Calculated properties

crystal	space group	case	method	remark	result
beta-Ga2O3	C2/m	Co on Ga's site, on the Ga site with 6 O neighbours at a mean 2.00 Å, net spin 2 μB at charge 0 and 3 μB at charge -1, in a metastable form at charge 0	DD-r2SCAN	a lower electronic state was found; the host also self-traps holes; such values missed their lab check	vertical emission energy if radiative (hole capture at charge -1) 1.37 eV; vertical photoionization energy (hole release from charge 0) 3.77 eV
orthorhombic molybdenum nitride (MoN)	Pnma, orthorhombic	Cl at a vacancy trap on the N sublattice, Cl with 6 Mo and 7 N neighbors	PBEsol on rescaled r2SCAN geometries	not checked against measurements; the small cell strains the interstitial, raising its energy	binding energy of interstitial Cl to the vacancy (positive if they attract, without zero-point energy) 4.03 eV; binding energy of interstitial Cl to the vacancy (positive if they attract, with zero-point energy from r2SCAN) 4.02 eV
polar orthorhombic HfO₂ (space group 29) with cation-site Tm at 6.25% and compensating O vacancies on 1.56% of the O sublattice	-	zero pressure, single Hf₃₀Tm₂O₆₃ SQS realization, uniform (no nucleation or domain walls) switching via Pbcm with through-plane O displacement past the cations	DFT-PBEsol	the same calculation in r2SCAN+rVV10 missed its lab check; real films switch at far lower fields	intrinsic coercive field from the path's steepest slope (forward) 19.0 MV/cm; intrinsic coercive field from the path's steepest slope (backward) 18.5 MV/cm
4H-SiC	P63mc	Mg on Si's site next to vanadium (V, which isn't a vacancy) on Si's site, 4H polytype, charge -2, spin 1/2, on the quasi-cubic site of Si and the quasi-cubic site of Si, about C1 symmetry, nucleus: Si with 4 C at 1.85 to 1.89 Å, 3.1 Å from the atom with the most spin	r2SCAN on HSE06 geometries	the isotropic part lacks core polarization	isotropic ²⁹Si hyperfine coupling a -31.7 MHz; axial ²⁹Si hyperfine coupling b (A∥ = a + 2b) -1.61 MHz
reaction of WBr₅ with PH₃ to form W(PH₂)Br₄ and HBr in the gas phase	-	-	ωB97X-D3(BJ)	-	reaction entropy at 298 K and 1 bar -3.2 J/(mol K); zero-point contribution to the reaction enthalpy -1.0 kJ/mol
amorphous InGaZnO_x (In/Ga/Zn molar ratio 1/1/2)	-	Zn atom (bonded to 3 O; to 4 O without the defect; 2.17 Å from the defect) at an O vacancy holding one H (charge +1; as H on metal; the missing O was bonded to 1 Ga and 3 Zn; nearest metals Zn at 1.8 Å, Zn at 1.8 Å, Zn at 2.2 Å, Ga at 2.7 Å and Zn at 3.3 Å)	HSE06 on r2SCAN geometries	such values missed their lab check; a learned potential made the glass	quadrupole coupling C_Q of ⁶⁷Zn 46.0 MHz
fluorinated monoclinic HfO2(-111), with 18.3 F per nm²	-	Hf atom (bonded to 3 N and 5 C, and to F of the surface) of intact adsorbed HfCp(NMe2)3, coverage 0.76 per nm²	r2SCAN on r2SCAN+rVV10 geometries	the surface is metastable, as it has a lower form; a bond of the surface opens	Bader charge of Hf (ground state) 2.31 e; Bader charge of Hf (with the core hole, counting its charge) 2.25 e; adsorbate's gain of Bader electrons with the core hole (which overstates the charge transfer) 0.11
Si–O bond cleavage in SiF₃-OSiH₃ (a cluster model of SiO₂) by H₃PO₄ in aqueous solution	-	1 more explicit water molecule(s), etchant 1 M, non-lowest associative channel	PBE0-D3(BJ)/SMD//B3LYP-D4	this method missed its lab check	Gibbs energy barrier at 25 °C (largest rise from the reactants or any minimum reached first) 59.9 kJ/mol
reaction Rh(acac)(cod)* → Rh(CH3C(O)CHC(CH2)O)(cod)* + H* on Rh(111) precovered with 7.6 O per nm²	-	1.57 nm² cell, acac: acetylacetonate, cod: 1,5-cyclooctadiene	harmonic transition-state theory on rev-vdW-DF2	this method missed its lab check on clean surfaces' barriers; the layer rearranges into a higher form than its reference, and a lower one may exist; the layer has a lower arrangement that the search missed; the search may have missed a lower arrangement of the layer; may be too fast, as any rise to the separated fragments isn't counted	log10 of the forward rate constant in s⁻¹ (200 °C) 4.4; log10 of the forward rate constant in s⁻¹ (300 °C) 5.7; log10 of the forward rate constant in s⁻¹ (400 °C) 6.6
HfZrO4	Pc	Sr on Hf's site, net spin 0 μB at charge 0 and 1 μB at charge -1	HISS	a lower electronic state was found; one charge is never the lowest (negative U); the host also self-traps holes; from an extrapolated curve; such barriers missed their lab check, and real ones can be far lower	Marcus capture barrier (hole capture at charge -1) 0.25 eV
product complex of the gas-phase protolysis Ru(CH2CHCH2)2(cod) + HI → Ru(CH2CHCH2)(cod)I + CH3CHCH2	-	singlet; cod: 1,5-cyclooctadiene	PBE0-D3(BJ)//ωB97X-D3(BJ)	not checked against measurements	enthalpy at 298 K relative to the separated reactants -87.1 kJ/mol
InGaZnO4	P2/m	W on In's site next to interstitial O, with its cations ordered, on the In site with 6 O neighbours at a mean 2.19 Å, net spin 1 μB at charge +2 and 0 μB at charge +1, in a metastable form at charge +2	DFT-r2SCAN	one charge is never the lowest (negative U); one charge would lose its carrier to a band; such values missed their lab check	effective phonon energy (charge +2, along the +2/+1 configuration coordinate) 15 meV; relaxation energy (charge +1, from the geometry of charge +2) 1.47 eV; Huang Rhys factor (charge +1, from the geometry of charge +2) 57; effective phonon energy (charge +1, along the +2/+1 configuration coordinate) 23 meV; emission width at 0 K (electron capture at charge +2) 0.48 eV
amorphous InGaZnO_x (In/Ga/Zn molar ratio 1/1/4)	-	Zn atom (neighbours O at 1.98, 1.98 and 1.99 Å; H at 1.59 Å; nearest metal Zn at 2.95 Å; 1.59 Å from the defect) at an O vacancy holding one H (charge -1; as H on metal; the missing O was bonded to 1 Ga and 2 Zn; nearest metals Zn at 1.4 Å, Ga at 1.8 Å, Zn at 2.0 Å, Zn at 3.4 Å and In at 3.6 Å)	DFT-r2SCAN	such values missed their lab check; a learned potential made the glass; it may ionize in a larger cell; metals trap two of the electrons, and in HSE06 such forms are almost never as stable as charge +1	quadrupole coupling C_Q of ⁶⁷Zn -18.3 MHz; field-gradient asymmetry η 0.68
ferroelectric LiNbO₃	R3c, rhombohedral	Pb_{Nb} center, using elemental reference phases for the atomic chemical potentials	rev-vdW-DF2 with HSE06 band edges	not checked against measurements	formation energy with Fermi level in mid gap 7.70 eV; most stable charge with Fermi level in mid gap -1 e
bare Pt(111)	-	ordered monolayer of the phosphonic acid C6H2F5O3P (R-PO(OH)2 → RPO3H* + ½ H2, R = pentafluorophenyl), 4.28 molecules per nm², 2 per cell	rev-vdW-DF2	this kind of calculation missed its lab check; such tilts were far too large	mean tilt of the tails from the surface normal 17 degrees
cubic Cu	Fm3̄m, cubic	vacancy-mediated migration of cadmium, substitutional on the Cu site, paired with V_Cu	DFT-r2SCAN	-	Bader charge of Cd (at the transition state) 0.22 e; magnetic moment of Cd (at the transition state) 0 μB; relaxation volume (at the transition state) 6.0 Å³; shortest Cd-Cu distance (at the transition state) 2.55 Å